Computed values

crystal & space group & theory & ΔE_mix vs. P-42m LiIn5S4Se4 and P-42m LiAl5S4Se4 [meV per atom] \\
\hline
tetragonal LiAl2In3S4Se4 & P-4, #81 & HSE06 & -9.985 \\